First-principles data

Mo(PF3)6 adsorbed on Si-terminated Mo3Si(110) by detailed balance with unit sticking on optB88-vdW//rev-vdW-DF2 (remark: the same calculation in rev-vdW-DF2 missed its lab check on binding energies) => log10 k_des (s⁻¹) at 200 °C 11.5, log10 k_des (s⁻¹) at 300 °C 12.6, log10 k_des (s⁻¹) at 400 °C 13.4
H2S adsorption on GaN(0001) with Cl coverage of three quarters relative to the top Ga atoms, coverage 0.95 per nm², intact by rev-vdW-DF2//r2SCAN+rVV10 (remark: not checked against measurements; the slab has an unscreened polarization field; a bond of the surface opens) => adsorption energy, negative when adsorption is favourable -0.28 eV
nitrogen substituting for oxygen in amorphous indium zinc oxide with In:Zn = 1:2, at an O site originally bonded to Zn at 1.86 Å, Zn at 1.90 Å, Zn at 1.90 Å by DD-PBE0 (remark: a learned potential made the glass; not checked against measurements, and a related check on crystals missed; one site in one model) => (-1/+1) thermodynamic transition level below the conduction band edge 0.71 eV, (-1/+1) thermodynamic transition level above the valence band edge 2.20 eV
HfO2 (Pca21), C on O's site next to interstitial H, in its lowest form at each charge by HSE06 hybrid DFT (remark: not checked against measurements) => minimum principal component of the elastic dipole tensor, charge state +1, Fermi level at the valence band maximum (positive for expansion) 3.4 eV, intermediate principal value of the elastic dipole tensor (positive = expansive) for charge state +1, Fermi level at the VBM 8.3 eV, largest elastic dipole eigenvalue at charge +1, Fermi energy at the valence-band maximum (positive if the lattice expands) 15.5 eV
corundum (Al2O3), Se_{O} defect, neutral, 1e20 defects/cm³, averaged over directions by PBEsol (partly with r2SCAN force constants) + T-matrix and Boltzmann transport (remark: the same calculation in r2SCAN missed its lab check) => κph at 300 K for a 20 nm phonon-boundary scattering length 10.0 W/mK, κph at 300 K for a 100 nm phonon-boundary scattering length 15.1 W/mK, κph at 300 K for a 1000 nm phonon-boundary scattering length 21.6 W/mK
OH-terminated amorphous SiO2 (4.1 OH nm⁻²), reaction Ru(tmm)(CO)3 → Ru(tmm)(CO)2* + CO (Ru(tmm)(CO)3 = tricarbonyl(trimethylenemethane)ruthenium) at a full inhibitor layer of tris(dimethylamino)(methyl)silane (bound by SiMe(NMe2)3 + H* → SiC5H15N2* + C2H7N; 1.4 per nm²), 1.45 nm² cell, gas at 10 Pa by transition-state theory on ωB97M-V//r2SCAN+rVV10 (remark: not checked against measurements; one patch of a glass that a learned potential made; the slab has a lower form; with estimated vibrations) => Arrhenius activation energy of the reaction from the adsorbed state at 250 °C 1.65 eV, log10 of the rate constant from the adsorbed state in s⁻¹ at 250 °C -4.0, log10 of the rate constant of the reverse reaction in s⁻¹ at 250 °C 11.0, log10 γ (γ = reaction probability per collision) at 250 °C -15.9
a-InGaO (In:Ga = 1:1), Ga atom (bonded to 5 O; 3.12 Å from the defect) at interstitial H (charge -1; as a hydroxyl; nearest metals Ga at 2.5 Å, Ga at 2.5 Å, Ga at 2.5 Å, In at 2.5 Å and Ga at 3.1 Å) by HSE06 on r2SCAN geometries (remark: such values missed their lab check; a learned potential made the glass; metals trap two of the electrons, and in HSE06 such forms are almost never as stable as charge +1; includes a lasting rearrangement of the glass) => ⁷¹Ga quadrupole coupling constant (C_Q) -13.9 MHz
bare Ru(0001) surface, reaction Ru(EtCp)2 → C14H17Ru* + H* (by C-H scission; Ru(EtCp)2 = bis(ethylcyclopentadienyl)ruthenium) at a full inhibitor layer of trimethylamine (bound by NMe3 → C3H8N* + ½ H2; 3.2 per nm²), less one molecule per cell,, 1.57 nm² cell, gas at 10 Pa by transition-state theory on optB88-vdW//r2SCAN+rVV10 (remark: not checked against measurements; assumes that the H is carried off; with estimated vibrations) => log10(r_net / s⁻¹) per site at 150 °C, competing reactions neglected 4.2, log10(r_net / s⁻¹) per site at 250 °C, competing reactions neglected 4.1, log10(r_net / s⁻¹) per site at 350 °C, competing reactions neglected 3.9
wurtzite Al0.67Sc0.33N with 8.33% Zn and 8.33% Si on the cation sublattice, stress-free, one quasi-random Al24Sc16Si4Zn4N48 cell by DFT-LDA (remark: the same calculation in r2SCAN+rVV10 missed its lab check) => ε∞ perpendicular to c 5.56, ε∞ parallel to c 5.87
molecule of H2 occupying an interstice in an amorphous oxide of In and Zn in the atomic ratio 1:1 by HSE06 (relaxed in HSE06) (remark: a learned potential made the glass; not checked against measurements) => std. dev. among sites neighboring voids of the lowest single-hop activation barrier from H2 to one metal-coordinated H plus a hydroxyl (charge 0) 0.17 eV, spread (1σ) over sites adjacent to voids in the lowest barrier for an elementary H2 diffusion step at charge 0 0.33 eV
3C-SiC, Be_{Si} defect, charge -1, 1 unpaired electron, no free-carrier scattering by r2SCAN + T-matrix and Boltzmann transport (remark: this method missed its lab check on dopants that give free carriers; the defect's scattering is probably a little low; leaves out scattering by the defect's spin or reorientation; may not be converged in the phonon mesh) => lattice thermal conductivity (LTC) with 1 × 10^17 defects/cm^3 at T = 300 K 504 W/mK, 300 K lattice thermal conductivity at a defect density of 1E18 cm-3 499 W/mK, κL at 300 K with 1 × 10¹⁹ defects/cm³ 455 W/mK, κ_latt(300 K) at a defect concentration of 1×10²⁰ cm⁻³ 290 W/mK, 300 K lattice thermal conductivity at a defect density of 1E21 cm-3 122 W/mK
two-atom system of uncharged Ca and Ru in free space, lowest electronic state found, classical scattering by the repulsive part of the potential, by centre-of-mass energy by scalar-relativistic LDA (remark: not checked against measurements) => σMT(E = 100 eV) 3.68 Å², σMT(E = 300 eV) 2.37 Å², σMT(E = 1000 eV) 1.31 Å², σMT(E = 3000 eV) 0.652 Å²